clean (010) face of orthorhombic NiSi (Pnma, shortest axis b), surface Si atom (bonded to 4 Ni and Si, and to C and Ni of the adsorbate; level with the adsorbate-free surface's top heavy atom) beside intact adsorbed Ni(CO)4, adsorbed at an areal density of 0.89/nm² by r2SCAN+rVV10 (remark: the thin slab distorts; the surface is metastable, as it has a lower form; partly dissociated, with a bond stretched by over 18%; at best metastable, as a reacted form is lower) => Si-Ni bond length (min) 2.32 Å, longest Si–Ni bond 2.63 Å, bonded Si–Si distance 2.45 Å, d(Si–C_ads) 1.98 Å, d(Si–Ni_ads) 2.43 Å